Relaxed structures from a DFT study of Si on C's site at the Si core of the basal 30° Shockley partial in SiC (P63mc)

They can include metastable forms and reference structures, such as a clean host or a free molecule. Learned potentials proposed many of the starting structures, and made any amorphous part.

The defect in the perfect supercell (C447Si449, charge +2, net moment 0.3 μB), relaxed in r2SCAN:
896
Lattice="18.6574 -20.1532 -1.5388 18.6574 20.1532 1.5388 0 0 12.3107" pbc="T T T"
C 17.745 -15.683 0.032
Si 15.961 -15.077 0
Si 21.352 -15.075 0.014
C 15.983 -13.205 -0.001
C 21.333 -13.201 0.008
Si 14.203 -12.58 -0.002
Si 19.552 -12.581 0
Si 24.883 -12.59 0.001
C 14.211 -10.692 -0.001
C 19.547 -10.692 -0.001
C 24.879 -10.697 0.001
Si 10.658 -10.074 0
Si 15.99 -10.069 0
Si 21.326 -10.068 0.001
Si 26.656 -10.075 0.001
C 10.661 -8.187 0
C 15.992 -8.184 -0.001
C 21.323 -8.183 0
C 26.654 -8.188 0
Si 7.109 -7.561 0.001
Si 12.437 -7.554 0.001
Si 17.769 -7.551 0
Si 23.101 -7.553 0
Si 28.431 -7.558 0
C 7.111 -5.666 0.001
C 12.439 -5.661 0
C 17.769 -5.659 0
C 23.099 -5.66 0
C 28.429 -5.664 0
Si 5.335 -5.047 0.001
Si 10.662 -5.038 0
Si 15.992 -5.036 -0.001
Si 21.323 -5.035 -0.001
Si 26.652 -5.038 0
Si 31.981 -5.047 0
C 5.336 -3.155 0.002
C 10.664 -3.15 0.001
C 26.651 -3.15 0
C 31.98 -3.156 0
C 15.993 -3.149 0
C 21.322 -3.149 0
Si 3.56 -2.535 0.002
Si 8.888 -2.52 0.001
Si 14.216 -2.518 0
Si 19.545 -2.517 0
Si 24.874 -2.519 -0.001
Si 30.202 -2.523 -0.001
C 35.487 -0.7 -0.001
C 3.56 -0.632 0.003
C 8.889 -0.625 0.002
C 14.217 -0.625 0.001
C 19.545 -0.624 0
C 24.873 -0.625 0
C 30.201 -0.626 -0.001
Si 5.343 -0.003 0.003
Si 10.667 -0.001 0.002
Si 15.994 -0.001 0.001
Si 21.321 0 0.001
Si 26.648 -0.001 0
Si 17.621 -17.522 0.223
Si 20.456 -17.618 1.547
C 15.091 -15.735 1.539
C 20.439 -15.725 1.537
C 13.322 -13.222 1.537
C 18.662 -13.206 1.543
C 23.994 -13.221 1.542
Si 16.878 -12.581 1.54
Si 22.221 -12.578 1.546
C 11.548 -10.699 1.539
C 16.88 -10.693 1.539
C 22.215 -10.69 1.542
Si 13.323 -10.071 1.539
Si 18.659 -10.068 1.539
Si 23.993 -10.07 1.54
C 7.996 -8.19 1.539
C 13.326 -8.185 1.539
C 18.658 -8.183 1.538
C 23.99 -8.184 1.539
C 29.318 -8.19 1.539
Si 9.773 -7.557 1.539
Si 15.103 -7.553 1.539
Si 20.435 -7.551 1.539
Si 25.767 -7.555 1.539
C 9.774 -5.663 1.539
C 15.104 -5.66 1.539
C 20.434 -5.659 1.538
C 25.765 -5.662 1.539
C 31.094 -5.666 1.539
Si 7.998 -5.041 1.539
Si 13.327 -5.037 1.539
Si 18.657 -5.035 1.538
Si 23.988 -5.037 1.538
Si 29.316 -5.041 1.538
C 7.999 -3.152 1.54
C 29.315 -3.152 1.539
C 13.328 -3.15 1.539
C 18.657 -3.148 1.539
C 23.987 -3.149 1.539
Si 6.225 -2.523 1.541
Si 11.552 -2.519 1.539
Si 16.881 -2.518 1.539
Si 22.21 -2.518 1.538
Si 27.538 -2.52 1.538
Si 32.863 -2.53 1.54
C 6.226 -0.626 1.542
C 11.553 -0.625 1.54
C 16.881 -0.624 1.539
C 22.209 -0.624 1.539
C 27.537 -0.626 1.538
C 32.863 -0.63 1.541
Si 2.683 -0.015 1.545
Si 8.005 -0.002 1.542
Si 13.33 -0.001 1.54
Si 18.657 0 1.54
Si 23.985 -0.001 1.539
Si 29.311 -0.003 1.538
Si 34.638 -0.024 1.543
C 8.008 1.888 1.543
C 13.331 1.887 1.54
C 18.657 1.887 1.539
C 23.984 1.887 1.538
C 29.308 1.887 1.537
Si 9.785 2.519 1.541
Si 15.107 2.518 1.54
Si 20.433 2.518 1.539
Si 25.759 2.519 1.538
Si 31.077 2.521 1.536
C 4.46 4.419 1.546
C 9.78 4.414 1.54
C 15.106 4.412 1.539
C 20.434 4.412 1.538
C 25.761 4.413 1.538
C 31.088 4.416 1.536
Si 8.006 5.041 1.541
Si 13.33 5.037 1.539
Si 18.657 5.035 1.538
Si 23.984 5.037 1.538
Si 29.309 5.041 1.537
C 8 6.928 1.54
C 13.328 6.924 1.539
C 18.657 6.923 1.539
C 23.986 6.924 1.539
C 29.314 6.928 1.538
Si 11.552 7.557 1.539
Si 16.881 7.553 1.539
Si 22.21 7.554 1.538
Si 27.537 7.559 1.538
C 16.88 9.447 1.539
C 22.211 9.448 1.539
C 11.55 9.45 1.539
C 27.54 9.452 1.539
Si 13.327 10.072 1.54
Si 18.658 10.068 1.54
Si 23.988 10.071 1.539
C 13.325 11.96 1.539
C 18.657 11.956 1.539
C 23.99 11.958 1.539
Si 15.102 12.586 1.54
Si 20.435 12.583 1.54
C 15.101 14.48 1.539
C 20.436 14.478 1.54
Si 18.657 15.092 1.54
C 18.656 16.989 1.541
Si 16.846 17.573 1.538
Si 18.653 19.845 1.547
C 18.668 -18.271 1.573
Si 18.67 -15.078 1.558
C 0.917 -0.701 1.581
C 2.745 1.887 1.584
C 34.592 1.883 1.554
Si 4.505 2.522 1.57
Si 17.76 -17.626 3.11
C 17.768 -15.735 3.08
Si 15.985 -15.105 3.077
Si 21.333 -15.105 3.082
C 15.991 -13.222 3.076
C 21.328 -13.219 3.08
Si 14.21 -12.589 3.076
Si 19.553 -12.578 3.081
Si 24.884 -12.59 3.08
C 14.214 -10.697 3.077
C 19.549 -10.69 3.078
C 24.88 -10.697 3.079
Si 10.659 -10.075 3.078
Si 15.991 -10.069 3.078
Si 21.327 -10.066 3.079
Si 26.657 -10.075 3.079
C 10.661 -8.188 3.078
C 15.992 -8.184 3.077
C 21.324 -8.181 3.078
C 26.654 -8.187 3.078
Si 7.109 -7.56 3.079
Si 12.437 -7.555 3.078
Si 17.768 -7.551 3.078
Si 23.101 -7.552 3.078
Si 28.431 -7.558 3.078
C 7.11 -5.666 3.079
C 12.439 -5.662 3.078
C 17.769 -5.659 3.077
C 23.099 -5.66 3.077
C 28.429 -5.664 3.078
Si 5.334 -5.045 3.079
Si 10.662 -5.039 3.078
Si 15.992 -5.036 3.077
Si 21.322 -5.035 3.077
Si 26.652 -5.039 3.077
Si 31.98 -5.046 3.079
C 5.337 -3.155 3.08
C 10.664 -3.151 3.079
C 26.651 -3.15 3.077
C 31.979 -3.155 3.08
C 15.993 -3.149 3.078
C 21.322 -3.148 3.078
Si 3.562 -2.53 3.082
Si 8.888 -2.521 3.079
Si 14.216 -2.518 3.078
Si 19.545 -2.517 3.077
Si 24.874 -2.519 3.077
Si 30.2 -2.523 3.078
C 3.565 -0.631 3.084
C 8.889 -0.626 3.08
C 14.217 -0.625 3.078
C 19.545 -0.624 3.078
C 24.873 -0.625 3.077
C 30.199 -0.628 3.078
C 35.536 -0.634 3.077
Si 5.346 -0.005 3.085
Si 10.667 -0.001 3.08
Si 15.994 -0.001 3.079
Si 21.321 0 3.078
Si 26.648 -0.001 3.078
Si 31.971 -0.008 3.08
C 5.367 1.885 3.099
C 10.669 1.887 3.08
C 15.994 1.887 3.078
C 21.32 1.887 3.077
C 26.646 1.887 3.077
C 31.955 1.884 3.082
Si 7.135 2.521 3.089
Si 12.445 2.519 3.079
Si 17.77 2.518 3.078
Si 23.096 2.519 3.077
Si 28.419 2.52 3.076
Si 33.709 2.525 3.101
C 7.119 4.415 3.082
C 12.442 4.413 3.078
C 17.77 4.412 3.078
C 23.097 4.412 3.077
C 28.425 4.414 3.076
Si 5.346 5.046 3.085
Si 10.668 5.038 3.079
Si 15.993 5.036 3.077
Si 21.321 5.036 3.077
Si 26.647 5.038 3.076
Si 31.967 5.046 3.076
C 10.664 6.926 3.079
C 15.993 6.923 3.078
C 21.322 6.923 3.078
C 26.651 6.926 3.077
Si 8.889 7.559 3.078
Si 14.216 7.554 3.078
Si 19.545 7.553 3.078
Si 24.873 7.556 3.077
Si 30.2 7.562 3.077
C 14.215 9.448 3.078
C 19.546 9.447 3.078
C 24.876 9.449 3.078
C 8.886 9.453 3.078
Si 10.663 10.075 3.079
Si 15.992 10.069 3.079
Si 21.323 10.069 3.079
Si 26.652 10.075 3.078
C 15.991 11.957 3.079
C 21.324 11.958 3.079
Si 12.438 12.591 3.079
Si 17.768 12.583 3.079
Si 23.103 12.586 3.079
C 17.767 14.477 3.08
C 23.106 14.479 3.079
Si 15.986 15.091 3.083
Si 21.331 15.092 3.079
C 15.981 16.976 3.088
C 21.338 16.977 3.082
Si 19.564 17.573 3.105
C 18.664 -18.271 4.614
Si 20.444 -17.63 4.62
C 15.097 -15.737 4.612
C 20.437 -15.735 4.617
Si 18.664 -15.102 4.616
C 13.324 -13.224 4.615
C 18.66 -13.218 4.615
C 23.993 -13.223 4.617
Si 16.88 -12.586 4.615
Si 22.219 -12.587 4.617
C 11.548 -10.699 4.616
C 16.881 -10.695 4.615
C 22.214 -10.695 4.617
Si 13.324 -10.073 4.616
Si 18.658 -10.066 4.616
Si 23.992 -10.071 4.617
C 7.996 -8.19 4.617
C 13.326 -8.186 4.616
C 18.657 -8.182 4.616
C 23.989 -8.185 4.617
C 29.318 -8.19 4.617
Si 9.773 -7.557 4.617
Si 15.103 -7.553 4.616
Si 20.435 -7.55 4.617
Si 25.766 -7.555 4.617
C 9.774 -5.663 4.617
C 15.104 -5.66 4.616
C 20.434 -5.658 4.616
C 25.764 -5.662 4.616
C 31.093 -5.666 4.617
Si 7.998 -5.041 4.617
Si 13.327 -5.037 4.616
Si 18.657 -5.035 4.616
Si 23.987 -5.037 4.616
Si 29.316 -5.041 4.616
C 8 -3.152 4.618
C 29.315 -3.152 4.617
C 13.328 -3.15 4.617
C 18.657 -3.148 4.617
C 23.986 -3.149 4.616
Si 6.225 -2.524 4.619
Si 11.552 -2.519 4.617
Si 16.881 -2.518 4.616
Si 22.209 -2.518 4.616
Si 27.537 -2.52 4.616
Si 32.868 -2.525 4.617
C 0.891 -0.631 4.62
C 6.227 -0.628 4.622
C 11.554 -0.625 4.618
C 16.881 -0.624 4.617
C 22.209 -0.624 4.616
C 27.536 -0.626 4.616
C 32.868 -0.627 4.616
Si 2.671 -0.005 4.619
Si 8.006 -0.002 4.621
Si 13.331 -0.001 4.618
Si 18.657 0 4.617
Si 23.984 -0.001 4.617
Si 29.309 -0.003 4.617
Si 34.643 -0.008 4.617
C 2.674 1.889 4.621
C 8.012 1.887 4.624
C 13.331 1.887 4.617
C 18.657 1.887 4.617
C 23.983 1.887 4.615
C 29.305 1.887 4.616
C 34.642 1.888 4.614
Si 4.458 2.521 4.623
Si 9.787 2.519 4.621
Si 15.107 2.518 4.617
Si 20.433 2.518 4.617
Si 25.757 2.519 4.615
Si 31.073 2.522 4.621
C 4.449 4.416 4.618
C 9.78 4.414 4.619
C 15.106 4.412 4.617
C 20.434 4.412 4.616
C 25.761 4.413 4.615
C 31.087 4.415 4.615
Si 8.006 5.041 4.619
Si 13.331 5.037 4.617
Si 18.657 5.035 4.616
Si 23.984 5.037 4.615
Si 29.308 5.041 4.615
C 8.001 6.928 4.618
C 13.329 6.924 4.617
C 18.657 6.923 4.617
C 23.986 6.924 4.616
C 29.315 6.928 4.616
Si 11.553 7.557 4.617
Si 16.881 7.553 4.617
Si 22.209 7.554 4.616
Si 27.537 7.559 4.616
C 16.88 9.447 4.617
C 22.211 9.448 4.617
C 11.55 9.45 4.617
C 27.54 9.452 4.617
Si 13.327 10.072 4.618
Si 18.658 10.069 4.618
Si 23.988 10.072 4.618
C 13.325 11.96 4.617
C 18.657 11.957 4.618
C 23.989 11.96 4.618
Si 15.102 12.585 4.619
Si 20.435 12.585 4.619
C 15.099 14.479 4.621
C 20.435 14.48 4.619
Si 18.654 15.091 4.623
C 18.652 16.976 4.629
Si 16.878 17.614 4.618
Si 18.657 20.128 4.621
Si 17.758 -17.627 6.124
C 17.766 -15.734 6.148
Si 15.984 -15.106 6.15
Si 19.553 -12.578 6.15
Si 21.331 -15.106 6.155
C 15.99 -13.221 6.153
C 21.327 -13.219 6.154
Si 14.21 -12.589 6.153
Si 24.884 -12.59 6.154
C 14.214 -10.697 6.155
C 19.549 -10.69 6.153
C 24.879 -10.698 6.155
Si 10.659 -10.075 6.155
Si 15.99 -10.069 6.154
Si 21.327 -10.066 6.154
Si 26.657 -10.075 6.156
C 10.661 -8.188 6.155
C 15.991 -8.184 6.154
C 21.323 -8.182 6.154
C 26.654 -8.188 6.155
Si 7.108 -7.559 6.156
Si 12.437 -7.554 6.155
Si 17.768 -7.551 6.155
Si 23.101 -7.552 6.155
Si 28.43 -7.558 6.156
C 7.109 -5.665 6.156
C 12.439 -5.662 6.155
C 17.769 -5.659 6.155
C 23.099 -5.66 6.155
C 28.428 -5.664 6.155
Si 5.332 -5.043 6.156
Si 10.663 -5.039 6.155
Si 15.992 -5.036 6.155
Si 21.322 -5.035 6.155
Si 26.651 -5.039 6.155
Si 31.98 -5.044 6.155
C 5.333 -3.153 6.157
C 10.664 -3.151 6.156
C 26.65 -3.151 6.155
C 31.98 -3.153 6.155
C 15.993 -3.149 6.155
C 21.322 -3.148 6.155
Si 3.557 -2.524 6.157
Si 8.889 -2.521 6.156
Si 14.216 -2.518 6.155
Si 19.545 -2.517 6.155
Si 24.873 -2.519 6.155
Si 30.202 -2.522 6.155
C 3.557 -0.626 6.159
C 8.891 -0.627 6.158
C 14.217 -0.625 6.156
C 19.545 -0.624 6.156
C 24.872 -0.625 6.155
C 30.201 -0.626 6.154
C 35.536 -0.627 6.155
Si 5.338 -0.003 6.159
Si 10.669 -0.002 6.157
Si 15.994 -0.001 6.156
Si 21.321 0 6.156
Si 26.646 -0.001 6.155
Si 31.975 -0.004 6.154
C 5.34 1.887 6.159
C 10.671 1.887 6.157
C 15.994 1.887 6.156
C 21.321 1.887 6.155
C 26.643 1.887 6.153
C 31.972 1.888 6.152
Si 7.12 2.52 6.158
Si 12.447 2.519 6.157
Si 17.77 2.518 6.156
Si 23.096 2.519 6.155
Si 28.414 2.52 6.153
Si 33.743 2.522 6.153
C 7.114 4.415 6.157
C 12.443 4.413 6.156
C 17.77 4.412 6.155
C 23.098 4.412 6.155
C 28.422 4.414 6.153
Si 5.339 5.042 6.157
Si 10.668 5.038 6.156
Si 15.994 5.036 6.155
Si 21.321 5.036 6.155
Si 26.645 5.039 6.154
Si 31.974 5.043 6.152
C 10.665 6.926 6.156
C 15.993 6.923 6.156
C 21.322 6.923 6.155
C 26.65 6.926 6.155
Si 8.89 7.56 6.156
Si 14.216 7.554 6.156
Si 19.545 7.553 6.155
Si 24.873 7.556 6.155
Si 30.202 7.561 6.154
C 14.215 9.448 6.156
C 19.546 9.447 6.156
C 24.876 9.45 6.156
C 8.886 9.453 6.156
Si 10.663 10.075 6.156
Si 15.992 10.069 6.157
Si 21.323 10.07 6.157
Si 26.652 10.076 6.156
C 15.991 11.957 6.157
C 21.324 11.959 6.157
Si 12.437 12.592 6.156
Si 17.767 12.584 6.158
Si 23.101 12.59 6.156
C 17.765 14.477 6.16
C 23.101 14.486 6.156
Si 15.989 15.104 6.157
Si 21.324 15.105 6.156
C 15.989 16.997 6.157
C 21.325 16.997 6.157
Si 19.548 17.621 6.159
C 18.66 -18.268 7.651
Si 20.444 -17.617 7.695
C 15.088 -15.734 7.685
C 20.434 -15.724 7.7
Si 18.662 -15.078 7.672
C 13.32 -13.221 7.692
C 18.661 -13.204 7.686
C 23.994 -13.221 7.693
Si 16.877 -12.579 7.689
Si 22.22 -12.579 7.688
C 11.547 -10.698 7.693
C 16.88 -10.691 7.692
C 22.215 -10.691 7.691
Si 13.323 -10.07 7.693
Si 18.658 -10.067 7.693
Si 23.993 -10.07 7.694
C 7.996 -8.19 7.694
C 13.326 -8.185 7.693
C 18.658 -8.183 7.694
C 23.989 -8.184 7.694
C 29.318 -8.19 7.694
Si 9.773 -7.557 7.694
Si 15.103 -7.553 7.694
Si 20.435 -7.551 7.694
Si 25.766 -7.555 7.695
C 9.774 -5.663 7.694
C 15.104 -5.66 7.694
C 20.434 -5.659 7.694
C 25.764 -5.662 7.694
C 31.092 -5.666 7.693
Si 7.998 -5.041 7.694
Si 13.327 -5.037 7.694
Si 18.657 -5.035 7.693
Si 23.987 -5.037 7.694
Si 29.315 -5.041 7.693
C 8 -3.152 7.695
C 29.314 -3.152 7.693
C 13.328 -3.15 7.695
C 18.657 -3.148 7.694
C 23.987 -3.149 7.694
Si 6.225 -2.524 7.694
Si 11.553 -2.519 7.695
Si 16.881 -2.518 7.694
Si 22.209 -2.518 7.694
Si 27.537 -2.52 7.693
Si 32.867 -2.525 7.693
C 0.889 -0.63 7.694
C 6.226 -0.628 7.695
C 11.554 -0.625 7.696
C 16.881 -0.624 7.695
C 22.209 -0.624 7.694
C 27.535 -0.626 7.693
C 32.867 -0.626 7.693
Si 2.67 -0.004 7.698
Si 8.005 -0.003 7.695
Si 13.331 -0.001 7.696
Si 18.657 0 7.695
Si 23.984 -0.001 7.694
Si 29.308 -0.003 7.692
Si 34.642 -0.006 7.692
C 2.67 1.89 7.699
C 8.009 1.886 7.692
C 13.332 1.887 7.695
C 18.657 1.887 7.694
C 23.983 1.887 7.694
C 29.301 1.887 7.688
C 34.638 1.889 7.688
Si 4.454 2.521 7.695
Si 9.785 2.519 7.694
Si 15.108 2.518 7.695
Si 20.433 2.518 7.695
Si 25.757 2.519 7.694
Si 31.069 2.521 7.684
C 4.447 4.416 7.696
C 9.78 4.413 7.694
C 15.106 4.412 7.695
C 20.434 4.412 7.694
C 25.761 4.413 7.693
C 31.085 4.415 7.689
Si 8.005 5.04 7.693
Si 13.331 5.037 7.694
Si 18.657 5.035 7.694
Si 23.984 5.037 7.693
Si 29.308 5.041 7.691
C 8.001 6.928 7.694
C 13.329 6.924 7.695
C 18.657 6.923 7.694
C 23.986 6.924 7.694
C 29.314 6.928 7.692
Si 11.553 7.557 7.695
Si 16.881 7.553 7.694
Si 22.21 7.554 7.694
Si 27.537 7.559 7.693
C 16.881 9.447 7.695
C 22.211 9.448 7.695
C 11.551 9.451 7.695
C 27.54 9.452 7.694
Si 13.327 10.072 7.695
Si 18.658 10.068 7.695
Si 23.987 10.073 7.695
C 13.326 11.961 7.694
C 18.658 11.956 7.695
C 23.989 11.962 7.695
Si 15.102 12.588 7.695
Si 20.434 12.588 7.695
C 15.1 14.484 7.694
C 20.434 14.484 7.695
Si 18.656 15.103 7.695
C 18.655 16.996 7.696
Si 16.878 17.625 7.694
Si 18.657 20.141 7.695
Si 17.609 -17.525 9.028
C 17.739 -15.672 9.195
Si 15.962 -15.074 9.22
Si 21.349 -15.078 9.22
C 15.979 -13.201 9.229
C 21.332 -13.203 9.227
Si 14.202 -12.579 9.231
Si 19.551 -12.581 9.229
Si 24.883 -12.59 9.232
C 14.21 -10.691 9.232
C 19.547 -10.692 9.233
C 24.878 -10.697 9.233
Si 10.658 -10.074 9.233
Si 15.989 -10.068 9.232
Si 21.326 -10.068 9.232
Si 26.656 -10.075 9.234
C 10.661 -8.187 9.233
C 15.991 -8.183 9.232
C 21.323 -8.183 9.232
C 26.654 -8.188 9.233
Si 7.109 -7.56 9.233
Si 12.437 -7.554 9.233
Si 17.769 -7.551 9.233
Si 23.101 -7.553 9.233
Si 28.431 -7.558 9.233
C 7.11 -5.665 9.233
C 12.439 -5.661 9.233
C 17.769 -5.659 9.233
C 23.099 -5.66 9.233
C 28.429 -5.664 9.233
Si 5.334 -5.045 9.233
Si 10.662 -5.039 9.233
Si 15.992 -5.036 9.232
Si 21.322 -5.035 9.232
Si 26.652 -5.039 9.232
Si 31.98 -5.046 9.231
C 5.336 -3.155 9.234
C 10.664 -3.151 9.234
C 26.651 -3.151 9.233
C 31.978 -3.155 9.23
C 15.993 -3.149 9.233
C 21.322 -3.149 9.233
Si 3.561 -2.529 9.232
Si 8.888 -2.521 9.234
Si 14.216 -2.518 9.233
Si 19.545 -2.517 9.233
Si 24.874 -2.519 9.232
Si 30.2 -2.523 9.231
C 3.563 -0.63 9.233
C 8.889 -0.626 9.234
C 14.217 -0.625 9.234
C 19.545 -0.624 9.233
C 24.873 -0.625 9.233
C 30.197 -0.628 9.231
C 35.534 -0.632 9.233
Si 5.344 -0.005 9.233
Si 10.667 -0.001 9.235
Si 15.994 -0.001 9.234
Si 21.321 0 9.234
Si 26.647 -0.001 9.233
Si 31.969 -0.005 9.228
C 5.359 1.885 9.221
C 10.668 1.887 9.234
C 15.994 1.887 9.234
C 21.321 1.887 9.233
C 26.646 1.887 9.232
C 31.946 1.885 9.217
Si 7.131 2.521 9.229
Si 12.445 2.519 9.234
Si 17.77 2.518 9.234
Si 23.096 2.519 9.233
Si 28.419 2.519 9.231
Si 33.7 2.523 9.203
C 7.117 4.415 9.232
C 12.442 4.412 9.233
C 17.77 4.412 9.233
C 23.098 4.412 9.232
C 28.425 4.414 9.231
Si 5.345 5.045 9.229
Si 10.667 5.038 9.233
Si 15.994 5.035 9.233
Si 21.321 5.036 9.232
Si 26.647 5.038 9.231
Si 31.967 5.046 9.227
C 10.664 6.926 9.234
C 15.993 6.923 9.234
C 21.322 6.923 9.233
C 26.65 6.926 9.232
Si 8.889 7.559 9.233
Si 14.216 7.554 9.233
Si 19.545 7.553 9.233
Si 24.873 7.556 9.232
Si 30.199 7.562 9.231
C 14.215 9.448 9.233
C 19.546 9.447 9.233
C 24.876 9.45 9.233
C 8.886 9.453 9.233
Si 10.663 10.075 9.234
Si 15.992 10.069 9.233
Si 21.323 10.07 9.234
Si 26.652 10.076 9.233
C 15.991 11.957 9.232
C 21.324 11.959 9.233
Si 12.437 12.592 9.233
Si 17.767 12.584 9.232
Si 23.101 12.591 9.234
C 17.765 14.478 9.23
C 23.101 14.486 9.234
Si 15.988 15.104 9.232
Si 21.324 15.105 9.233
C 15.988 16.997 9.232
C 21.324 16.997 9.234
Si 19.547 17.622 9.232
C 0.914 -0.695 10.735
C 2.727 1.887 10.742
C 34.57 1.887 10.733
Si 18.679 -18.305 10.755
Si 20.7 -17.531 10.793
C 15.098 -15.725 10.767
C 20.485 -15.672 10.776
Si 18.666 -15.112 10.764
C 13.32 -13.22 10.77
C 18.658 -13.226 10.771
C 23.993 -13.222 10.773
Si 16.877 -12.582 10.768
Si 22.221 -12.58 10.772
C 11.547 -10.698 10.771
C 16.881 -10.693 10.771
C 22.215 -10.691 10.772
Si 13.322 -10.068 10.771
Si 18.658 -10.066 10.771
Si 23.993 -10.07 10.772
C 7.996 -8.19 10.772
C 13.325 -8.183 10.772
C 18.657 -8.182 10.771
C 23.989 -8.185 10.772
C 29.318 -8.19 10.772
Si 9.773 -7.557 10.772
Si 15.103 -7.552 10.772
Si 20.435 -7.551 10.772
Si 25.767 -7.555 10.772
C 9.774 -5.663 10.772
C 15.104 -5.66 10.772
C 20.434 -5.659 10.771
C 25.765 -5.662 10.772
C 31.094 -5.666 10.771
Si 7.998 -5.041 10.772
Si 13.327 -5.037 10.771
Si 18.657 -5.035 10.771
Si 23.987 -5.037 10.771
Si 29.316 -5.041 10.771
C 7.999 -3.152 10.773
C 29.315 -3.152 10.772
C 13.328 -3.15 10.772
C 18.657 -3.149 10.772
C 23.987 -3.149 10.772
Si 6.224 -2.523 10.773
Si 11.552 -2.519 10.772
Si 16.881 -2.518 10.772
Si 22.21 -2.518 10.771
Si 27.538 -2.52 10.771
Si 32.863 -2.53 10.769
C 6.225 -0.626 10.774
C 11.553 -0.625 10.773
C 16.881 -0.624 10.772
C 22.209 -0.624 10.772
C 27.536 -0.626 10.771
C 32.861 -0.63 10.767
Si 2.68 -0.014 10.774
Si 8.005 -0.002 10.774
Si 13.33 -0.001 10.773
Si 18.658 0 10.773
Si 23.985 -0.001 10.772
Si 29.31 -0.003 10.771
Si 34.635 -0.017 10.764
C 8.007 1.888 10.772
C 13.331 1.887 10.773
C 18.657 1.887 10.772
C 23.984 1.887 10.771
C 29.307 1.887 10.77
Si 4.497 2.524 10.755
Si 9.784 2.519 10.773
Si 15.107 2.518 10.773
Si 20.433 2.518 10.772
Si 25.759 2.519 10.771
Si 31.076 2.52 10.767
C 4.458 4.419 10.769
C 9.779 4.413 10.772
C 15.106 4.412 10.772
C 20.434 4.412 10.772
C 25.762 4.413 10.771
C 31.088 4.416 10.768
Si 8.005 5.041 10.772
Si 13.33 5.037 10.772
Si 18.657 5.035 10.771
Si 23.984 5.037 10.771
Si 29.309 5.04 10.77
C 8 6.928 10.772
C 13.328 6.924 10.772
C 18.657 6.923 10.772
C 23.986 6.924 10.771
C 29.314 6.928 10.77
Si 11.552 7.557 10.772
Si 16.881 7.553 10.772
Si 22.21 7.554 10.771
Si 27.537 7.559 10.771
C 16.881 9.447 10.772
C 22.211 9.448 10.772
C 11.55 9.45 10.772
C 27.54 9.452 10.771
Si 13.327 10.072 10.773
Si 18.658 10.069 10.773
Si 23.988 10.072 10.772
C 13.325 11.96 10.772
C 18.657 11.957 10.771
C 23.989 11.96 10.771
Si 15.102 12.585 10.77
Si 20.435 12.585 10.772
C 15.099 14.479 10.768
C 20.435 14.48 10.772
Si 18.654 15.092 10.767
C 18.652 16.978 10.762
Si 16.877 17.617 10.771
Si 18.653 20.136 10.77
Si 31.975 -0.005 12.309
C 5.351 1.89 12.314
C 10.668 1.887 12.312
C 15.994 1.887 12.311
C 21.321 1.887 12.31
C 26.646 1.887 12.31
C 31.968 1.888 12.308
Si 7.129 2.521 12.313
Si 12.445 2.519 12.312
Si 17.77 2.518 12.311
Si 23.096 2.519 12.311
Si 28.419 2.519 12.309
Si 33.73 2.535 12.302
C 7.118 4.415 12.312
C 12.442 4.413 12.311
C 17.77 4.412 12.311
C 23.098 4.412 12.31
C 28.425 4.414 12.309
Si 5.345 5.045 12.312
Si 10.667 5.038 12.311
Si 15.993 5.035 12.31
Si 21.321 5.036 12.31
Si 26.647 5.038 12.309
Si 31.969 5.047 12.307
C 10.664 6.926 12.311
C 15.993 6.923 12.311
C 21.322 6.923 12.311
C 26.651 6.926 12.31
Si 8.889 7.559 12.311
Si 14.216 7.554 12.311
Si 19.545 7.553 12.31
Si 24.873 7.556 12.31
Si 30.198 7.563 12.309
C 14.215 9.448 12.311
C 19.546 9.447 12.311
C 24.876 9.449 12.31
C 8.886 9.453 12.311
Si 10.663 10.075 12.312
Si 15.992 10.069 12.311
Si 21.323 10.069 12.311
Si 26.652 10.075 12.311
C 15.991 11.957 12.31
C 21.324 11.958 12.311
Si 12.438 12.591 12.311
Si 17.768 12.583 12.311
Si 23.103 12.587 12.311
C 17.767 14.478 12.31
C 23.106 14.48 12.311
Si 15.986 15.092 12.305
Si 21.33 15.093 12.311
C 15.981 16.977 12.3
C 21.337 16.978 12.311
Si 19.562 17.575 12.287
